optB88-vdW//rev-vdW-DF2 gives COH* → CO* + H* on Mo(110) (remark: not checked against measurements) a reaction energy (each species adsorbed separately) of -0.87 eV.

r2SCAN+rVV10//rev-vdW-DF2 gives the reaction NH3* → NH2* + H* on Ru(0001) precovered with 1.3 dmpd per nm² (1.59 nm² cell, dmpd: 2,4-dimethylpentadienyl) (remark: not checked against measurements) a reaction energy (each species adsorbed separately) of -0.39 eV.